First-principles data

r2SCAN+U, scaled to measurement gives Ca3Al2TiSi3O13F2 in P-1 an energy of Mn²⁺'s emission from r2SCAN+U of 1.96 eV.